Compound & Space group & Method & T_N from exchange constants fitted to spin-configuration energies [K] \\
\hline
Hg$_3$MnS$_2$F$_6$ & P$\bar{3}$m1 & r2SCAN+rVV10 fit to orders, Monte Carlo & 2 \\